{"compound": "GaAs", "space_group": "F-43m", "system": "Mg_Ga at the As core of the vacancy-type Frank partial, b = 1/3⟨111⟩, line direction ⟨110⟩, stacking fault on (111), lowest-energy core structure found, one defect per 16.0 Å of dislocation line", "method": "HSE06 on r2SCAN geometries", "remark": "not checked against measurements; includes the potential of a charged line, which depends on the cell", "charge transition level ε(+1/-1) at the dislocation core, relative to the bulk VBM [eV]": 0.66}
{"compound": "SiC", "space_group": "P6_3mc", "system": "C_i at a pure-edge threading dislocation with b = 1/3⟨11-20⟩, polytype 4H, 1/3⟨11-20⟩(1-100) slip system, ξ = [0001], minimum-energy core among those found, linear defect density of 1 per 10.1 Å", "method": "HSE06 on r2SCAN geometries", "remark": "not checked against measurements", "bulk defect level (-1/-2) above Ev [eV]": 2.72}
{"compound": "GaP", "space_group": "F-43m", "system": "interstitial Ni at the full screw dislocation core, Burgers vector 1/2⟨110⟩, line along ⟨110⟩, core structure: glide set, reconstructed with a double period, one defect per 15.4 Å of line", "method": "r²SCAN", "remark": "not checked against measurements", "charge transition level ε(0/-2) at the dislocation core, relative to the bulk VBM [eV]": 1.21, "bulk defect level (+1/0) above Ev [eV]": 0.22}
{"compound": "Si", "space_group": "Fd-3m", "system": "Hf on Si's site at the 90° Shockley partial, Burgers vector 1/6⟨112⟩, line along ⟨110⟩, glide plane (111), core structure: glide set, with the double-period reconstruction, one defect per 15.4 Å of line", "method": "r²SCAN", "remark": "not checked against measurements", "charge transition level ε(0/-1) at the dislocation core, relative to the bulk VBM [eV]": 0.54}